ωB97X-D3(BJ) gives the transition state for the oxidative addition reaction Rh(CH$_2$CHCH$_2$)(CO)$_2$ + GeH$_4$ → RhH(CH$_2$CHCH$_2$)(GeH$_3$)(CO)$_2$ in the gas phase (S = 0 pathway) a Ge-H distance (breaking bond) of 1.71 Å, a Ge-H Mayer bond order (breaking bond) of 0.53, a Rh-Ge distance (forming bond) of 2.59 Å, a Rh-Ge Mayer bond order (forming bond) of 0.49, a Rh-H distance (forming bond) of 1.72 Å and a Rh-H Mayer bond order (forming bond) of 0.43.